Within r2SCAN+rVV10, bcc W(110)/hexagonal Tm(0001) is found to have a work of separation of 3.79 J/m², a shortest distance across of 2.84 Å and a contact potential of 1.63 eV.
cubic Nb3Sn(110)/cubic GaP(110) was studied in r2SCAN+rVV10 (remark: this method failed a lab check: work of separation), where its work of separation equals 3.85 J/m².
Within r2SCAN+rVV10, Cu(111) on TiB(210) (FeB structure) is found to have a work of separation of 3.46 J/m², a work of adhesion (at most twice the metal's surface energy) of 3.46 J/m², a contact angle of 30 degrees and a spacing of 1.68 Å.
orthorhombic ScGe2(010)/orthorhombic Bi2TeO6(010) was studied in r2SCAN+rVV10 (remark: this method failed a lab check: work of separation), where its work of separation equals 3.31 J/m².
chalcopyrite AgAlTe2(110)/chalcopyrite AgGaTe2(110), coincidence cell 4 was studied in r2SCAN+rVV10, where its work of separation equals 0.31 J/m², its shortest distance across equals 2.53 Å and its interface dipole equals -0.14 eV.
Within r2SCAN+rVV10, rhombohedral GeSb2Te4(0001)/hexagonal Al5C3N(0001) is found to have a work of separation of 0.37 J/m², a shortest distance across of 3.15 Å and an interface dipole of 0.46 eV.
hexagonal MoN(11-20)/rhombohedral MgTiO3(01-12) was studied in r2SCAN+rVV10 (remark: this method failed a lab check: work of separation), where its work of separation equals 2.80 J/m².
bcc Cr(100)/hexagonal LiO(10-10) was studied in r2SCAN+rVV10 (remark: this method failed a lab check: work of separation), where its work of separation equals 4.21 J/m².
Within r2SCAN+rVV10, α-MoB(001)/cubic V3Sn(100) is found to have a work of separation of 4.05 J/m², a shortest distance across of 2.18 Å and a contact potential of 0.97 eV.
Within r2SCAN+rVV10, cubic HfRu(100)/cubic Mo3Ge(100) is found to have a work of separation of 4.72 J/m², a shortest distance across of 2.38 Å and a contact potential of -0.14 eV.
Within r2SCAN+rVV10, R-3m LaCuO2(01-12) on P4/nmm BiOBr(001) is found to have a work of separation of 0.37 J/m², a shortest distance across of 3.31 Å and an interface dipole of -0.31 eV.
Within r2SCAN+rVV10, hexagonal Zr(10-11)/tetragonal Sn(100) is found to have a work of separation of 3.12 J/m², a shortest distance across of 2.93 Å and a contact potential of -0.12 eV.
spinel MgSc2S4(110)/cubic CuCl(110) was studied in r2SCAN+rVV10, where its work of separation equals 0.70 J/m², its shortest distance across equals 2.16 Å and its interface dipole equals -0.46 eV.
Within r2SCAN+rVV10, Tl(0001) on polar orthorhombic hafnia-type ZrO2(110) (remark: this method failed a lab check: a work of adhesion's change between two substrates) is found to have a work of separation of 0.74 J/m², a work of adhesion (at most twice the metal's surface energy) of 0.74 J/m² and a contact angle of 54 degrees.
cubic PrB6(111)/hexagonal InN(10-10) was studied in r2SCAN+rVV10 (remark: this method failed a lab check: work of separation), where its work of separation equals 1.61 J/m².
cubic La2O3(110)/cubic GaP(110) was studied in r2SCAN+rVV10, where its work of separation equals 1.41 J/m², its shortest distance across equals 1.91 Å and its interface dipole equals -3.30 eV.